Computed values

| formula | case | theory | remark | result |
|---|---|---|---|---|
| free pair of neutral tin and platinum atoms | lowest unrestricted SCF solution located | scalar-relativistic r2SCAN | - | ⟨S^2⟩ at 0.4 Å separation 0.00; ⟨S^2⟩ at 0.45 Å separation 0.00; ⟨S^2⟩ at 0.5 Å separation 2.01; ⟨S^2⟩ at 0.6 Å separation 1.00; ⟨S^2⟩ at 0.7 Å separation 2.01; ⟨S^2⟩ at 0.8 Å separation 2.01 |
| S guest atom in an interstitial hole of the asymmetric 70° (10 6̄ 4̄ 1)/(8 6̄ 2̄ 9̄) grain boundary of A3 (hcp) Ru | site 11 of 76, sorted from most to least stable with an ML potential, 0.99 solute atoms nm⁻² | PBEsol | not checked against measurements | ΔE_seg (reference: solute at its most stable site in bulk Ru, negative = favourable) -2.56 eV |